Calculations on orthorhombic PtNiGe [Pmmn] with PBEsol yield a cell length a of 2.796 Å, a b of 3.679 Å, a lattice parameter c of 7.971 Å, a crystallographic density D_x of 13.22 g/cm³, a mean distance to the closest neighbouring atom of 2.367 Å and a shortest nearest-neighbor distance of 2.338 Å.
Calculations on a neutral Zn-on-Na antisite (ZnNa) in orthorhombic Na₂ZnS₂ [Ibam] (30 atoms per supercell) with PBEsol yield a theoretical widest band gap in the vicinity of the Fermi level of 1.359 eV and a theoretical E_LUMO − E_HOMO of 0.000 eV.
Calculations on a (11-20)-oriented rhombohedral GaAlO₃ surface [R3c] (9.9 Å thick layer) with PBE+D3 yield a CBM depth below vacuum of 4.9 eV.
Calculations on Mo on the W site (MoW) (site 1 of 4) in monoclinic ordered WSe₀.₂₅Te₁.₇₅ [Pm] (1 out of 8) with revPBE (remark: doubtful: it includes the strain energy of another functional's geometry) yield an energy of substitution of -0.6 eV.